Simulation summary

At the revPBE level, HfZrMo2N4 (C2) (remark: doubtful: it includes the strain energy of another functional's geometry) shows an energy relative to the Pmm2 ordering with 46% unlike pairs of -124.2 meV atom⁻¹.

At the PET-OMat-S (machine-learned potential) level, YScIn2N4 (Pmmm) (Pmm2 order with 62% unlike pairs) shows an energy relative to the Pmm2 ordering with 46% unlike pairs of 21.46 meV atom⁻¹.

According to SevenNet-0 (machine-learned potential), YScAl2N4 (Pmm2, No. 25) (ordering with Pmm2 symmetry, 62% of pairs unlike) has an energy relative to the Pmm2 ordering with 46% unlike pairs of 68.51 meV atom⁻¹.